monoclinic hafnium oxide, point defect As_O, O site with 3 Hf ligands, mean bond length 2.08 Å, net spin moment 1 μB when the charge is 0 and 0 μB when it is -1 | DD-r2SCAN (remark: one charge is never the lowest (negative U); the host also self-traps holes; such values missed their lab check) | emission linewidth at 0 K for hole capture by the -1 charge state 0.49 eV